| crystal | space group | functional | strong optical absorption onset E_onset at 10 μm⁻¹ [eV] | R(589 nm) [%] | refractive index n (λ = 589 nm) | k at 589 nm | refractive index n (λ = 193 nm) | k at 193 nm |
|---|---|---|---|---|---|---|---|---|
| Ac2HfN2Te2 | I4/mmm | r²SCAN | 2.300 | 30.43 | 3.424 | 0.337 | 1.991 | 2.182 |